r2SCAN+D3(BJ) gives AgNO$_2$ [Imm2, orthorhombic] a hole effective mass (harmonic mean over directions) of 1.610 mₑ.